m-ZrO2(-111) hydroxylated with 4.5 bridging OH nm⁻², butanal adsorbed, cell footprint 1.33 nm² by r2SCAN+rVV10 (remark: not checked against measurements; includes a rearrangement of the surface) -> molecular adsorption energy (negative if bound) -1.24 eV
Si substituting for Hf at the 180° domain wall on (100) in ferroelectric orthorhombic (Pca2_1) HfO2, tetragonal order retained and polar layers in registry across the DW, defect charge 0, site (0.5, 0, 0.5) of the nonpolar reference cell, 1 defect/51 Å² of DW by r2SCAN+rVV10 (remark: not checked against measurements; the wall slides freely from some places; the fixed cell favours places midway through a step) -> binding energy to the wall (positive if they attract) 1.327 eV
gas-phase reaction Hf(OEt)4 + HF → HfF(OEt)3 + EtOH by PBE0-D3(BJ) (remark: not checked against measurements) -> reaction enthalpy at 298 K -46.6 kJ/mol, reaction entropy at 298 K and 1 bar 17 J/(mol K)
F on O's site in amorphous In-Ga oxide (In:Ga = 3:1), at an O site originally bonded to In at 2.15 Å, In at 2.16 Å, In at 2.17 Å, In at 2.21 Å by HSE06 (relaxed in HSE06) (remark: a learned potential made the glass; not checked against measurements; one site in one model) -> reaction energy of filling the O vacancy (negative if favourable) (from ½F2, charge 0 when empty and +1 when filled, Fermi level at the conduction band minimum) -4.59 eV
Al on the Hf sublattice paired with a missing O atom at the 180° ferroelectric domain wall on (100) in polar orthorhombic (Pca2₁) HfO2, for a complex in the +1 charge state at (0, 0, 0) and (0.25, -0.25, -0.25) of the nonpolar parent cell, one per 51 Å² of wall, 3-fold oxygen site, tetragonal distortion unreversed, polar layers in registry by r2SCAN on r2SCAN+rVV10 geometries (remark: not checked against measurements; uncorrected for its images' field, which can attract the wall) -> size of its energy difference between the two domains 0.507 eV
wurtzite Al0.67Sc0.33N(0001) thin-film capacitor with its top and bottom Pt(111) electrodes shorted together, 8 cation planes thick, ordered alloy with zigzag chains of the rarer cation, fcc Pt strained to fit the film, abrupt single-domain model, with 1/3 N added for each outermost cation at its top interface, polarized away from the top interface, at the interface that the polarization points away from by r2SCAN+rVV10 (remark: not checked against measurements) -> distance from the film's outermost cations to the electrode's first plane 2.92 Å, buckling of the electrode's first plane 0.19 Å, Bader charge of the nearer half of the electrode 1.32 e/nm², mean Bader charge of the film's outermost N -1.42 e, greatest height of the film's N beyond its outermost cations 1.89 Å
step in which adsorbed CH2NC(CH3)NC and adsorbed O react to give adsorbed CHNC(CH3)NC and adsorbed OH on Ni(111) by rev-vdW-DF2 (remark: this method missed its lab check) -> activation barrier from the separately adsorbed reactants 1.18 eV
BF adsorbed on Mo(110) by rev-vdW-DF2 (remark: this method missed its lab check) -> formation energy (against BH3(g), HF(g) and H2(g)) -2.63 eV
the gas-phase dissociation SnH2(NH2)⁻ → SnH(NH2)⁻ + H by ωB97M-V//ωB97X-D3(BJ) (remark: not checked against measurements) -> dissociation energy at 0 K 2.77 eV
dissociation step *Ru(C2H5)(CO)2 → *Ru(C2H5)(CO) + *CO on the (0001) facet of Ru by rev-vdW-DF2 -> Ru-C distance in the transition state (breaking bond) 2.48 Å, magnitude of the transition state's imaginary frequency (rigid slab) 56 cm-1, net Bader charge on the adsorbate in the transition state -0.55 e, zero-point correction to the forward barrier -0.03 eV
bare Cu(111) slab, surface Cu atom (bonded to 9 Cu, and to C of the adsorbate; 0.1 Å above the adsorbate-free surface's top heavy atom; one of 2 alike) beside intact adsorbed W(CO)6, surface coverage 1.14 nm⁻² by r2SCAN on r2SCAN+rVV10 geometries (remark: at best metastable, as a reacted form is lower) -> Bader charge of Cu (ground state) 0.03 e, Bader charge of Cu (with the core hole, counting its charge) 0.50 e
acetylacetone (enol) adsorbed on aminated monoclinic HfO2(001), with 3.8 bridging NH2 and 3.8 bridging OH per nm², non-dissociative adsorption, θ = 0.95 nm⁻² by ωB97M-V//r2SCAN+rVV10 (remark: not checked against measurements; the surface is metastable, as it has a lower form; at best metastable, as a reacted form is lower in r2SCAN+rVV10) -> adsorption energy (negative if bound) -0.93 eV
surface dissociation step CCHCHC(ad) → 2 CHC(ad) on TiN(100), N/Ti termination by rev-vdW-DF2 (remark: a much lower path may exist) -> C-C distance in the transition state (breaking bond) 1.98 Å, magnitude of the transition state's imaginary frequency (rigid slab) 418 cm-1, net Bader charge on the adsorbate in the transition state -1.11 e, zero-point correction to the forward barrier -0.18 eV
Pt2LaSi2 (#129), relaxed using the r2SCAN functional by PBEsol + Boltzmann transport with a constant relaxation time (remark: the same calculation in r2SCAN missed its lab check on Hall coefficients for a constant mean free path; the mean Hall coefficient's sign depends on the scattering that is assumed; so anisotropic that a polycrystal's value can lie far from the mean) -> ordinary weak-field Hall coefficient at 295 K (negative if electron-like) (field along a) 0.436 ×10⁻¹⁰ m³/C, ordinary weak-field Hall coefficient at 295 K (negative if electron-like) (field along c) -0.438 ×10⁻¹⁰ m³/C, ordinary weak-field Hall coefficient at 295 K (negative if electron-like) (averaged over directions) 0.145 ×10⁻¹⁰ m³/C
alpha-quartz SiO2, Fe substituting for Si (FeSi), charge +1, spin 3/2, about C2 symmetry, nucleus: Fe with 4 O at 1.69 Å, part of the defect and with the most spin by r2SCAN on HSE06 geometries (remark: transition-metal guests' couplings missed their lab check; the orbital term is left out, and may be large) -> isotropic ⁵⁷Fe hyperfine coupling a -12.5 MHz, axial ⁵⁷Fe hyperfine coupling b (A∥ = a + 2b) -3.57 MHz
substitutional N at the O site in an amorphous SiO2 stack between TaN(001) electrodes with 4.0 extra O/nm², N = 8.0×10¹³ cm⁻², 2.3 Å from the electrode's outermost plane at interface 1, site with 1 Si and 1 Ta bonds by DFT-PBEsol (remark: one site in one model) -> number of Bader electrons that the electrode gains from the defect -0.21, Bader charge of the N atom -1.60 e